Computed values

HSE06 run on α-cristobalite silica [P41212], (110)-plane biaxial strain: +2%, cell clamped out of plane finished: mean distance to the nearest neighbour = 1.609 Å, shortest distance from Si to its first shell of neighbours = 1.609 Å, longest distance from Si to its first shell of neighbours = 1.609 Å
r2SCAN run on strontium magnesium zinc fluoride SrMgZn2F8 [Cmmm], (001)-plane biaxial strain: +2.4%, cell clamped out of plane finished: mean distance to the nearest neighbour = 2.077 Å, shortest distance from Zn to its first shell of neighbours = 2.014 Å, longest distance from Zn to its first shell of neighbours = 2.148 Å
r2SCAN run on Zn3SSeTe [Cm], +3.38% [001]/[010] shear strain finished: mean distance to the nearest neighbour = 2.406 Å, shortest distance from Se to its first shell of neighbours = 2.456 Å, longest distance from Se to its first shell of neighbours = 2.483 Å
r2SCAN run on V4Rh [I4/m], on the lattice of Ta4Rh finished: mean distance to the nearest neighbour = 2.767 Å, mean distance from the V site to its 8 nearest neighbours = 2.803 Å
r2SCAN run on BaZn2SiGe [Imm2], at the lattice parameters of BaZn2AlGe finished: mean distance to the nearest neighbour = 2.727 Å, mean distance from the Si site to its 4 nearest neighbours = 2.595 Å
r2SCAN run on Zn2Al intermetallic [C2/m], at the lattice parameters of Au2Al finished: mean distance to the nearest neighbour = 2.731 Å, mean distance from the Zn site to its 12 nearest neighbours = 2.927 Å
PBEsol run on MgSn2 [C2/c], on the lattice of MgIn2 finished: mean distance to the nearest neighbour = 3.123 Å, mean distance from the Sn site to its 10 nearest neighbours = 3.164 Å
HSE06+D3 run on indium aluminum telluride InAlTe3 [P21/m], +3.6% [010]/[001] shear strain finished: mean distance to the nearest neighbour = 2.687 Å, shortest distance from Al to its first shell of neighbours = 2.541 Å, longest distance from Al to its first shell of neighbours = 2.676 Å
r2SCAN run on MgSc2Al intermetallic [Fm-3m], at the lattice parameters of MgY2Al finished: mean distance to the nearest neighbour = 3.191 Å, mean distance from the Sc site to its 8 nearest neighbours = 3.191 Å
r2SCAN run on zinc-blende InP [F-43m], -2.25% biaxial strain in the (110) plane, other dimensions held finished: mean distance to the nearest neighbour = 2.514 Å, shortest distance from P to its first shell of neighbours = 2.514 Å, longest distance from P to its first shell of neighbours = 2.524 Å
r2SCAN run on Lu10CuAu intermetallic [I4/mmm], +2.4% axial strain along [001] at fixed cross-section finished: mean distance to the nearest neighbour = 3.197 Å, shortest distance from Au to its first shell of neighbours = 2.982 Å, longest distance from Au to its first shell of neighbours = 2.982 Å
r2SCAN run on Ta2PtGa3 intermetallic [R-3m], at the lattice parameters of Ta2PtCu3 finished: mean distance to the nearest neighbour = 2.589 Å, mean distance from the Ga site to its 6 nearest neighbours = 2.458 Å
PBEsol run on Sr2N2Cl [C2/c], at the lattice parameters of Ba2N2Cl finished: mean distance to the nearest neighbour = 2.110 Å, mean distance from the Sr site to its 5 nearest neighbours = 2.688 Å
PBEsol run on SrIn4Bi2 intermetallic [C2/m], at the lattice parameters of BaIn4Bi2 finished: mean distance to the nearest neighbour = 3.275 Å, mean distance from the Sr site to its 12 nearest neighbours = 3.576 Å
PBEsol run on sodium terbium oxide NaTbO2 [I41/amd], (001)-plane biaxial strain: +1%, cell clamped out of plane finished: mean distance to the nearest neighbour = 2.295 Å, shortest distance from Na to its first shell of neighbours = 2.342 Å, longest distance from Na to its first shell of neighbours = 2.342 Å
r2SCAN run on hafnium tantalum titanium nitride Hf2TaTiN2 [Amm2], at the lattice parameters of Hf2ZrTiN2 finished: mean distance to the nearest neighbour = 2.178 Å, mean distance from the Ta site to its 3 nearest neighbours = 2.223 Å
r2SCAN run on ZrNiCdAl [P-6m2], on the lattice of ZrNiAuAl finished: mean distance to the nearest neighbour = 2.609 Å, mean distance from the Cd site to its 11 nearest neighbours = 2.786 Å
r2SCAN run on Cu2CdGeS2Te2 [Fmm2], at the lattice parameters of Cu2CdSnS2Te2 finished: mean distance to the nearest neighbour = 2.463 Å, mean distance from the Ge site to its 4 nearest neighbours = 2.483 Å
r2SCAN run on tiemannite (mercury selenide), (111)-plane biaxial strain: -3%, cell clamped out of plane finished: mean distance to the nearest neighbour = 2.620 Å, shortest distance from Hg to its first shell of neighbours = 2.620 Å, longest distance from Hg to its first shell of neighbours = 2.632 Å
HSE06+D3 run on zirconium diselenide (ZrSe2) [R-3m], (0001)-plane biaxial strain: +1.5%, cell clamped out of plane finished: mean distance to the nearest neighbour = 2.696 Å, shortest distance from Zr to its first shell of neighbours = 2.696 Å, longest distance from Zr to its first shell of neighbours = 2.696 Å
r2SCAN run on YPt2Zn3 intermetallic [Imm2], at the lattice parameters of YPt2Au3 finished: mean distance to the nearest neighbour = 2.815 Å, mean distance from the Zn site to its first shell of neighbours = 2.984 Å
PBEsol run on barium trisulfide (BaS3) [P-421m], at the lattice parameters of BaSe3 finished: mean distance to the nearest neighbour = 2.400 Å, mean distance from the S site to its first shell of neighbours = 2.099 Å
r2SCAN run on Ta3AuZn2 [P4/mmm], on the lattice of Ta3CuZn2 finished: mean distance to the nearest neighbour = 2.741 Å, mean distance from the Au site to its 12 nearest neighbours = 2.861 Å
r2SCAN run on lithium barium tin oxide Li2BaSnO4 [I-42m], at the lattice parameters of Li2BaGeO4 finished: mean distance to the nearest neighbour = 2.048 Å, mean distance from the Sn site to its 4 nearest neighbours = 1.953 Å
r2SCAN run on TaPt2 intermetallic [Cmcm], +1.5% [001]/[100] shear strain finished: mean distance to the nearest neighbour = 2.719 Å, shortest distance from Pt to its first shell of neighbours = 2.719 Å, longest distance from Pt to its first shell of neighbours = 3.193 Å
r2SCAN run on CuAl [P6/mmm], on the lattice of NiAl finished: mean distance to the nearest neighbour = 2.441 Å, mean distance from the Cu site to its 10 nearest neighbours = 2.444 Å
r2SCAN run on sodium silver hafnium sulfide NaAg3HfS4 [P-43m], +1.12% [001]/[110] shear strain finished: mean distance to the nearest neighbour = 2.519 Å, shortest distance from S to its first shell of neighbours = 2.415 Å, longest distance from S to its first shell of neighbours = 2.878 Å
r2SCAN run on BaHgSe2 [Amm2], +2% uniaxial strain along [100], other dimensions held finished: mean distance to the nearest neighbour = 2.750 Å, shortest distance from Se to its first shell of neighbours = 2.481 Å, longest distance from Se to its first shell of neighbours = 2.667 Å
PBEsol run on Pb2CdSnS4 [R3m], on the lattice of Pb2CdSnSe4 (remark: doubtful: a control may not isolate what it is meant to, or may not be quite as described) finished: mean distance to the nearest neighbour = 2.817 Å
r2SCAN run on HgZn4STe4 [R3m], +1% axial strain along [1-100] at fixed cross-section finished: mean distance to the nearest neighbour = 2.582 Å, shortest distance from Te to its first shell of neighbours = 2.634 Å, longest distance from Te to its first shell of neighbours = 2.788 Å
r2SCAN run on magnesium zinc oxide MgZn3O4 [P-4m2], (001)-plane biaxial strain: +3%, cell clamped out of plane finished: mean distance to the nearest neighbour = 2.011 Å, shortest distance from O to its first shell of neighbours = 2.004 Å, longest distance from O to its first shell of neighbours = 2.021 Å
r2SCAN run on tin silicide SnSi2 [I41/amd], at the lattice parameters of GeSi2 finished: mean distance to the nearest neighbour = 2.330 Å, mean distance from the Sn site to its 4 nearest neighbours = 2.447 Å